- substitutional Hf on the Zr site in amorphous Ni50Zr50, avg. over sites: RPBE on r²SCAN geometries (remark: the same calculation in r2SCAN missed its lab check; a learned potential made the glass; only 2 sites gave a value; sites were chosen for an easy hop of the host's atom) activation energy offset from zirconium self-diffusion by vacancy hopping (migration energy difference minus vacancy binding energy) 0.08 eV